Simulation summary

formula & symmetry & case & method & remark & result & experimental value \\
\hline
Pd$_{8}$PI & P-4 & under uniaxial strain of +2% in the [110] direction, other dimensions fixed & PBEsol & - & electronic DOS in a window of about ±0.2 eV centered on the Fermi energy 0.495 states/eV per atom & - \\
CoNiZnSn & P4mm & (001)-plane biaxial strain: +2.4%, cell clamped out of plane & PET-OMat-S (machine-learned potential) & - & strain energy 13.06 meV atom⁻¹; avg. in-plane stress (+ = tension) 5.945 GPa & - \\
ScInCd$_{2}$Al$_{2}$O$_{8}$ & Pm & - & PBE & - & shortest Al–neighbor distance in the first coordination shell 1.849 Å; maximum distance from Al to its first-shell neighbors 1.947 Å & - \\
CdSn$_{5}$Se$_{6}$ & Cmm2 & -0.5% uniaxial deformation along [010] & rVV10 & - & cell volume per atom 28.9 Å³ per atom & - \\
YScAlN$_{3}$ & P3m1 & - & PET-OMat-S+D3(BJ) (machine-learned potential) & - & G$_{Hill}$ 119.5 GPa; isotropic Young's modulus in the Voigt–Reuss–Hill (VRH) scheme 298.7 GPa; elastic stiffness coefficient c$_{11}$ 364.6 GPa; elastic stiffness coefficient c$_{12}$ 134.6 GPa; elastic stiffness coefficient c$_{13}$ 94.45 GPa; elastic stiffness coefficient c$_{33}$ 416.2 GPa & - \\
RbCoRe$_{2}$O$_{8}$ & P-3m1 & - & r2SCAN & - & magnetic moment 0.00 μ_B/atom & - \\
ordered Mo$_{0.5}$W$_{0.5}$S$_{2}$ & P-6m2 & (0001)-plane biaxial strain: +1%, cell clamped out of plane & PBE+D3(BJ) & without LO-TO splitting & highest Γ-point phonon frequency 462 1/cm & - \\
Sc$_{5}$In$_{2}$N$_{7}$ & C2/m & - & PW91 & doubtful & directional harmonic mean hole mass ⟨1/m$_{h}$*⟩⁻¹ 0.660 m0 & - \\
cubic antiperovskite Ca$_{3}$SnO & - & - & SevenNet-l3i5 (machine-learned potential) & without LO-TO splitting & highest Γ-point phonon frequency 283 1/cm & - \\
BaSnS$_{2}$ & P2$_{1}$/c & under uniaxial strain of +2% in the [010] direction, other dimensions fixed & r²SCAN+rVV10 & - & calculated bandgap energy 1.90 eV & unstrained BaSnS2 (monoclinic, P21/c): band gap 2.4 eV \\
PtIrSi & F-43m & - & r2SCAN & - & cell volume per atom 14.9 Å³ per atom & - \\
RuCo$_{3}$Si$_{8}$ & Cmmm & - & WC & - & calculated bandgap energy 0.00 eV & - \\
Pb3HfTi2O9 & Cmmm & - & PBEsol & - & electron effective mass m* 0.71 m0 & - \\
TiSi$_{5}$C$_{6}$ & P3m1 & - & PBE & - & theoretical density 3.292 g cm⁻³; mean nearest-neighbor separation 1.907 Å; a 3.132 Å; unit cell dimension c 15.46 Å; average of the 4 shortest interatomic distances from the Ti site 2.004 Å & - \\
ordered In$_{0.8}$Al$_{0.2}$P & R3m & (10-10) biaxial strain, ε = -2.4% & PBE & - & directional harmonic mean hole mass ⟨1/m$_{h}$*⟩⁻¹ 0.174 m0; strain energy 11.74 meV atom⁻¹; avg. in-plane stress (+ = tension) -3.141 GPa & - \\
Fe2CoAg & Pmmm & - & PET-OMat-S (machine-learned potential) & without LO-TO splitting & highest Γ-point phonon frequency 253 1/cm & - \\